First-principles data

We ran G₀W₀@r²SCAN on KBePO₄ [Pna2₁] and found that its smallest vertical quasi-particle gap at the G₀W₀ level with an r²SCAN reference is 8.89 eV and its Eg,dir − Eg (G0W0 on r2SCAN) is 0.00 eV.
When Ba2RuCl6 [Fm-3m] is calculated with DFT (PBE), the theoretical energy band gap is 1.35 eV.